First-principles data

r2SCAN meta-GGA run on YPdSn (Pnma) finished: mean atomic volume = 22.1 Å³ per atom
r2SCAN meta-GGA run on ZnIn2SnO6 (R3) finished: valence-band hole effective mass within the ab plane = 3.8 mₑ, hole mass parallel to the c-axis = 4.6 mₑ
r2SCAN meta-GGA run on NaZnAs (P4/nmm) finished: occupation n_3d per Zn atom = 10, Zn 3d-band center vs. VBM (occupied states) = -7.45 eV, occupation n_4s per As atom = 1.8, As 4s-band center vs. VBM (occupied states) = -10.72 eV, occupation n_4p per As atom = 4.7, As 4p-band center vs. VBM (occupied states) = -2.58 eV
r2SCAN+rVV10 run on LiBaCeSe3 (Cmcm) finished: distance between the nearest lithium and selenium atoms = 2.52 Å, distance between the nearest cerium and selenium atoms = 2.94 Å, distance between the nearest barium and selenium atoms = 3.27 Å